Computed values

[HSE06 hybrid DFT] cubic MgCd7O8 (Fm-3m, #225): net moment = 0.00 μB per atom
[r2SCAN+rVV10] tetragonal Y2Ni4GaGe3 (P4mm, #99): net moment = 0.00 μB per atom
[r2SCAN meta-GGA] hexagonal Cu3In (P6_3/mmc, #194): net moment = 0.00 μB per atom
[r2SCAN meta-GGA] cubic Na3Pd20P6 (Fm-3m, #225): net moment = 0.00 μB per atom